Calculated properties

HSE06 on r²SCAN geometries gives a Ga atom (bonded to 4 O; 3.71 Å from the defect) at an O vacancy holding one H (charge -1; as H on metal; the missing O was bonded to 2 In and 1 Zn; nearest metals In at 1.8 Å, In at 1.8 Å, Zn at 2.0 Å, Ga at 3.0 Å and Ga at 3.4 Å) in a-InGaZnO₄ (cooling rate 3 K/ps) (remark: such values missed their lab check; a learned potential made the glass; metals trap two of the electrons, and in HSE06 such forms are almost never as stable as charge +1) a quadrupole coupling C_Q of ⁷¹Ga of 17.0 MHz.